Calculated properties

ωB97M-V/SMD//B3LYP-D4 with no outer waters predicts that aqueous [Bi(C3H4N2)2(H2O)6]³⁺ (distorted dodecahedral, singlet, ligand bound by 2 ring N, protonated at ring N ×2; ligand, in any protonation state: pyrazole) has an intrinsic atomic orbital charge on Bi of 1.75 e, a mean intrinsic atomic orbital charge per pyrazole ligand of 0.25 e, a mean intrinsic atomic orbital charge per water ligand of 0.12 e and an intrinsic atomic orbital charge on the most positive H of 0.435 e.

HSE06 gives a Co–In defect pair (Co_i–In_Si) in Si (q = 0, S = 1, approx. C3v) a net spin on all the Co atoms of 1.81 electrons, a net spin on all the In atoms of 0.04 electrons and a net spin on all the Si atoms of 0.15 electrons.

r2SCAN+rVV10 predicts that a V_S–F pair near the amorphous Al2O3/1L MoS2 heterointerface (1.5 Å from interface 1, on the MoS2 monolayer side) (remark: one site in one model; includes a wider rearrangement of the stack; not checked against measurements) has a binding energy (positive if bound) relative to interstitial F 1.8 Å into the amorphous Al2O3 (Fermi level at the VBM of monolayer MoS2) of 2.72 eV and a binding energy (positive if bound) relative to interstitial F 1.8 Å into the amorphous Al2O3 (Fermi level at mid-gap of monolayer MoS2) of 1.17 eV.

LDA gives wurtzite-type GaN with calcium substituted on 8.33% and niobium on 4.17% of the cation sites (zero external stress, single Ga42Ca4Nb2N48 SQS cell, concerted ferroelectric switching via layered hexagonal geometry) (remark: the same calculation in r2SCAN+rVV10 missed its lab check; real films switch at far lower fields) an intrinsic coercive field from the path's steepest slope (forward) of 31.9 MV/cm and an intrinsic coercive field from the path's steepest slope (backward) of 33.0 MV/cm.

HSE06 ΔSCF gives an O atom (bonded to 2 Ga at 1.84 to 1.86 Å and 1 Zn at 2.06 Å; 2.6 Å from the defect's centre; 3.3 Å into the amorphous InGaZnO4 from the interface) at an O vacancy with 2 N in place of 2 O beside it (charge +5; spin moment 1 μB; 4.0 Å into the amorphous InGaZnO4 from the interface) in a stack of atomistic model 2 of the all-amorphous SiO2-on-InGaZnO4 stack (remark: atoms' shifts narrowly missed their lab check; one small model of the interface; the mean of any spin-split line; includes a wider rearrangement of the stack; an unsure alignment; atoms move off their sites; the defect has rebonded away from its first site) a core-level O 1s binding-energy shift (relative to the mean line inside the amorphous InGaZnO4 without the defect) of 1.49 eV.

r2SCAN with half a core hole predicts that an O atom (neighbours Zn at 1.96 Å (which has 4 O), Zn at 2.00 Å (4 O), Zn at 2.01 Å (4 O), Zn at 2.03 Å (5 O)) in amorphous Ga-Zn oxide (Ga:Zn = 1:2) (defect-free, quenched sample 7, 1 eV broadening, energy scale calibrated to ZnO's measured peak) (remark: not checked against measurements; a learned potential made the glass) has a peak cross-section of the O K-edge absorption (1st of 4 peaks) of 1.13 Mb, a peak cross-section of the O K-edge absorption (2nd of 4 peaks) of 1.21 Mb, a peak cross-section of the O K-edge absorption (3rd of 4 peaks) of 0.66 Mb and a peak cross-section of the O K-edge absorption (4th of 4 peaks) of 0.67 Mb.

PBEsol predicts that perovskite CaTiO3 with 1 Ti replaced by C in a supercell of 8 formula units (stress-free cell, P1, pseudocubic setting with a ≤ b ≤ c) (remark: not checked against measurements) has a lattice constant a of 3.799 Å, a lattice constant b of 3.815 Å, a lattice constant c of 3.829 Å, a volume per formula unit of 55.46 Å³, a mean bond angle at the anions that join octahedra of 151.7 degrees and a largest deviation of a cell angle from 90° of 1.8 degrees.

r2SCAN gives a Zn atom (bonded to 4 O; 3.09 Å from the defect) at an O vacancy (charge +2; the missing O was bonded to 2 In and 2 Zn; nearest metals In at 2.3 Å, In at 2.6 Å, Zn at 2.7 Å, Zn at 3.0 Å and Zn at 3.1 Å) in amorphous phase of In-Ga-Zn-O with 2:1:3 cation stoichiometry (remark: such values missed their lab check; a learned potential made the glass) a quadrupole coupling C_Q of ⁶⁷Zn of 16.6 MHz and a field-gradient asymmetry η of 0.57.

r2SCAN + T-matrix gives a H substitutional on P (H_P) in cubic AlP (neutral charge state, relaxed off-site H, interstitial-vacancy-like configuration) (remark: not checked against measurements) a lowest resonant phonon-scattering frequency (sharp or broad, from the scattering phase shifts) of 2.6 THz.

optB88-vdW//rev-vdW-DF2 predicts that H2O(ads) → OH(ads) + H(ads) on Ir(211) at a CH2CHCH2 precoverage of 1.8 nm⁻² (slab cell with a surface area of 1.09 nm²) (remark: the same calculation in rev-vdW-DF2 missed its lab check on clean surfaces' barriers; any barrier to entering the layer is left out) has an energy of the transition state relative to the gas-phase reactant of -0.09 eV.

r2SCAN+rVV10 predicts that a shorted capacitor of polar (Pca21) ZrO2 (001) between Mo(110) electrodes (8 cation planes thick, bcc Mo strained to fit the film, abrupt single-domain model, polarization counted from cubic fluorite, with 1 O added for each outermost cation at its top interface, polarized toward the top interface, planes counted from the interface that the polarization points away from) (remark: not checked against measurements) has a mean cation Bader charge in cation plane 7 of 2.68 e and a mean cation Bader charge in cation plane 8 of 2.59 e.

PBE0-D3(BJ)/SMD//B3LYP-D4 predicts that the aqueous cleavage of the Si-O bond of Si(OH)2-O in the ring Si(OH)2O(SiH2O) (a cluster model of strained SiO2) by F⁻ with NH4⁺ (with 3 extra water molecules treated explicitly, 1 mol L⁻¹ preassembled etchant, via an associative pathway) (remark: this method missed its lab check) has a Gibbs energy barrier at 25 °C (largest rise from the reactants or any minimum reached first) of 22.5 kJ/mol and a log10 of the Eyring rate per bond in s⁻¹ (25 °C, 1 mol/L of preassociated etchant) of 8.9.

ωB97M-V/SMD//B3LYP-D4 gives aqueous-phase Si–N bond scission by H3PO4 + H3O⁺ in the SiCN model cluster Si(CH3)2(NH2)-NHSiH3 (with 3 extra water molecules treated explicitly, 1 mol L⁻¹ preassembled etchant, via an associative pathway) (remark: this method missed its lab check; the vibrations don't confirm a saddle) a Gibbs energy of the first transition state relative to the separated reactants (Si-O forms, 25 °C) of -17.1 kJ/mol.

CCSD(T)//ωB97X-D3(BJ) gives the ionizing electron–TiF4(OH2) collision producing TiF4 + H2O⁺ + 2e in the gas phase (remark: not checked against measurements; some of this molecule's thresholds have a large triples correction) a thermochemical threshold energy at 0 K of 13.06 eV.

RPBE ΔSCF on r2SCAN+rVV10 geometries predicts that a C atom (bonded to 2 C and O, and to Al of the surface) of intact adsorbed hexafluoroacetylacetone (enol) on Al(111) (clean surface) (surface coverage 0.91 nm⁻²) (remark: not checked against measurements) has a core-level C 1s binding-energy shift (relative to C bonded to O and 2 C in gaseous Hhfac, 1.31, 1.36 and 1.52 Å from its heavy neighbours, after adding the adsorbate-free surface's work function) of -3.97 eV.

LAK with a full core hole on r2SCAN geometries predicts that an O atom (neighbours Zn at 2.02 Å (which has 5 O), Zn at 2.06 Å (4 O), In at 2.17 Å (5 O), In at 2.22 Å (6 O)) in amorphous InGaZnO4 of low density (5.53 g/cm³) (defect-free, quenched sample 6, 1 eV broadening, energy scale calibrated to ZnO's measured peak) (remark: such values missed their lab check; a learned potential made the glass) has an onset of the O K-edge absorption (where the cross-section reaches 0.25 Mb) of 531.75 eV, a centroid of the O K-edge absorption (over 528 to 548 eV) of 538.05 eV, a peak energy of the O K-edge absorption (1st of 3 peaks) of 534.3 eV, a peak energy of the O K-edge absorption (2nd of 3 peaks) of 538.1 eV and a peak energy of the O K-edge absorption (3rd of 3 peaks) of 541.7 eV.